crystal	space group	functional	cell volume per atom [Å³/atom]
Cu2CdGeSe2S2	C2	r2SCAN	21
Sc3Se2S2	R-3m	r2SCAN	22
Na2Bi4O7	C2/c	r2SCAN+rVV10	18
MgSc2O4	Fd-3m	r2SCAN	12